Compound  Case  Method  Remark  Length of the shortest oxygen–hafnium bond [Å]  Maximum O–Hf bond length [Å]  O–Ga bond length to the adsorbate [Å]
clean m-HfO₂(001)  surface O atom (bonded to 2 Hf, and to Ga of the adsorbate; level with the adsorbate-free surface's top heavy atom) beside intact adsorbed GaEt3, θ = 0.95 nm⁻²  r2SCAN+rVV10  the surface is metastable, as it has a lower form  2.03  2.15  1.96